Calculated properties

Ni2CoFe2Mn (space group P4/mmm) was studied in GGA-PBEsol (remark: doubtful), where its net magnetic moment μ equals 1.23 μB per atom.
Within r²SCAN, MnFe2GeN (space group I4/mcm) (remark: not the ground state) is found to have a net magnetic moment μ of 1.66 μB per atom.
Within vdW-DF2, Ru4Mn2Sc3Hf3 (space group I4/mmm) is found to have a net magnetic moment μ of 0.23 μB per atom.
Within GGA-PBEsol, CrLiGe2O6 (space group C2/c) is found to have a net magnetic moment μ of 0.30 μB per atom.